{"formula": "NaAlO2", "sg": "I-42d", "experimental value": "NaAlO2 (Pna21): density = 2.69 g/cm³", "xc": "DFT-r2SCAN", "density [g/cm^3]": 2.81, "decomposition energy (negative if stable) [meV atom⁻¹]": 13}